Calculated properties

[r2SCAN ΔSCF] amorphous InGaZnO4 of low density (5.24 g/cm³), O atom (neighbours Ga at 1.82 Å (which has 4 O), Ga at 1.85 Å (4 O), Zn at 1.94 Å (4 O)), defect-free, quenched sample 7 (remark: not checked against measurements; a learned potential made the glass): O 1s core-level shift (CLS) from the mean O binding energy in the pristine film = 0.52 eV